Within HSE, a vacancy of Sn in rutile SnO2 [P42/mnm] (charge -3, spin 1/2, about C1 symmetry, nucleus: Sn with 6 O at 2.06 to 2.07 Å, 3.56 Å from the atom with the most spin) (remark: the isotropic part lacks core polarization) is found to have a principal ¹¹⁹Sn hyperfine coupling constant of smallest magnitude of 21.8 MHz, a ¹¹⁹Sn HFC tensor principal value (second largest in magnitude) of 23.7 MHz and a largest-magnitude ¹¹⁹Sn A-tensor principal component of 25.0 MHz.